DD-PBE0 gives ZnAl2Te4 in I-4 a calculated widest gap near the Fermi level of 2.382 eV and a calculated gap between filled and empty levels of 2.382 eV.